{"formula": "amorphous InGaZnO4 quenched at 270 K/ps", "case": "Zn atom (bonded to 5 O; 2.81 Å from the defect) at interstitial H (charge +1; as a hydroxyl; nearest metals Zn at 2.4 Å, Zn at 2.5 Å, Ga at 2.6 Å, In at 2.8 Å and Zn at 2.8 Å)", "xc": "r2SCAN meta-GGA", "remark": "such values missed their lab check; a learned potential made the glass; includes a lasting rearrangement of the glass", "quadrupole coupling C_Q of ⁶⁷Zn [MHz]": 13.6, "field-gradient asymmetry η": 0.65}